[optB88-vdW//r²SCAN+rVV10] bare TiN(100), reaction OctSH → C8H17S* + H* (by S-H scission, with the H going to the surface's N; OctSH = 1-octanethiol), 1.78 nm² cell (remark: not checked against measurements): energy change of reaction from isolated reactants to adsorbed products = -1.53 eV
[transition-state theory on HSE06-D3(BJ)//r²SCAN+rVV10] amorphous HfO2 with 6.7 OH/nm², reaction Hf(NMe2)4 → HfC8H24N4(H)* (in which the surface's O-H bond parts, with what it took from the surface in brackets; Hf(NMe2)4 = tetrakis(dimethylamido)hafnium) at a full inhibitor layer of hexafluoroacetylacetone (enol) (bound by Hhfac + OH* → C5HO2F6* + H2O; 2.5 per nm²), 1.19 nm² surface unit cell, gas-phase pressure of 10 Pa (remark: not checked against measurements; an unconfirmed saddle; one patch of a glass that a learned potential made; with estimated vibrations): activation energy of the reaction from the adsorbed state, from the local Arrhenius slope at 250 °C = 1.04 eV, log10[k(250 °C)/s⁻¹] for the adsorbed precursor state reacting = -1.3, log10 of the forward turnover frequency in s⁻¹ at 250 °C, neglecting the reverse reaction = -11.8
[DFT (PBEsol)] CuAl2 (space group I4/mcm), Si on Al's site (remark: not checked against measurements): formation energy relative to the most stable Si site in the extreme Cu-rich limit, where a native defect has zero formation energy = 0.00 eV, formation energy relative to the most stable Si site in the extreme Al-rich limit, where a native defect has zero formation energy = 0.37 eV, E_f − E_f,min for Si sites at mid-range chemical potentials = 0.00 eV
[r²SCAN+rVV10] orthorhombic Pca2₁ Hf0.5Zr0.5O2, film constrained in plane to the (111) net of the polar phase, biaxially strained by +1%, own lowest-energy orientation, alloy modeled by one Hf16Zr16O64 SQS: ECN(Hf) = 6.8, average bond distance of Hf to its bonded neighbors = 2.139 Å, ECN(Zr) = 6.7, average bond distance of Zr to its bonded neighbors = 2.151 Å, ECN(O) = 3.4, average bond distance of O to its bonded neighbors = 2.144 Å
[rev-vdW-DF2] H2O adsorbed on Al-terminated Al3Ta(110) (remark: this method missed its lab check on binding energies): ΔG_ads (harmonic approximation, 200 °C, 10 Pa) = 0.53 eV, ΔG_ads (harmonic approximation, 300 °C, 10 Pa) = 0.74 eV, ΔG_ads (harmonic approximation, 400 °C, 10 Pa) = 0.95 eV
[PBEsol + Boltzmann transport with a constant mean free path] Li2MgIn (space group Fm-3m, cubic), crystal structure from r2SCAN (remark: not checked against measurements): transverse Lorentz-force magnetoresistance Δρ/ρ (mean over three axes, B × MFP = 100 T nm) = 0.70 %, transverse Lorentz-force magnetoresistance Δρ/ρ (mean over three axes, B × MFP = 1000 T nm) = 28 %, longitudinal orbital MR (three-axis average, field × mean free path = 100 T nm) = 0.37 %, longitudinal orbital MR (three-axis average, field × mean free path = 1000 T nm) = 14 %
[DFT (PBEsol)] Pca2_1 Hf0.5Zr0.5O2:(La,Ge) with 6.25% La and 3.12% Ge on the cation sublattice and 1.56% charge-compensating V_O on the O sublattice, σ = 0, one Zr15Hf14La2GeO63 SQS supercell, coherent polarization reversal with polar/spacer layer exchange (remark: the same calculation in r2SCAN+rVV10 missed its lab check; includes an atom's hop to another site; real films switch at far lower fields): Ec (intrinsic, max. path slope, forward) = 16.8 MV/cm, ideal coercive field from the steepest point of the switching energy profile, backward = 10.5 MV/cm
[r2SCAN meta-GGA] amorphous InGaZnO4 of low density (5.53 g/cm³), O atom (bonded to 2 In, 1 Ga and 1 Zn; 3.56 Å from the defect) at interstitial H (charge +1; as a hydroxyl; nearest metals Ga at 2.4 Å, Ga at 2.5 Å, In at 2.7 Å, Ga at 2.8 Å and In at 3.5 Å) (remark: such values missed their lab check; a learned potential made the glass): ¹⁷O quadrupole coupling constant (C_Q) = -2.21 MHz, η (EFG) = 0.55
[HSE06 hybrid DFT] cubic BAs (space group F-43m), Zn on B's site: nearest-neighbour Zn–As distance, charge state 0 = 2.25 Å, Zn off-site displacement, q = 0 = 0.03 Å, nearest-neighbour Zn–As distance, charge state -1 = 2.25 Å, Zn off-site displacement, q = -1 = 0.01 Å
[transition-state theory on CCSD(T)//PBE0-D3(BJ)] the gas-phase reaction InCl2(NEt2) → InCl2(NHEt) + C2H4 (remark: not checked against measurements): log10 of the first-order rate coefficient at the high-pressure limit, in s⁻¹, at 200 °C = -16.0, log10 of the first-order rate coefficient at the high-pressure limit, in s⁻¹, at 300 °C = -10.8, log10 of the first-order rate coefficient at the high-pressure limit, in s⁻¹, at 400 °C = -7.2
[r2SCAN meta-GGA] indium(III) phosphide (space group F-43m, cubic), under (001)[100] shear, all other stress components relaxed: true (Cauchy) shear stress when sheared by 21% = 9.18 GPa, true (Cauchy) shear stress when sheared by 24.5% = 10.3 GPa, true (Cauchy) shear stress when sheared by 28% = 11.1 GPa, true (Cauchy) shear stress when sheared by 29.8% = 11.4 GPa
[DFT-LDA] rs-GaN with 25 cation% Y, zero external stress, random alloy modelled by one Ga36Y12N48 SQS (remark: the same calculation in r2SCAN+rVV10 missed its lab check): energy referenced to the wurtzite polymorph = 488.5 meV per formula unit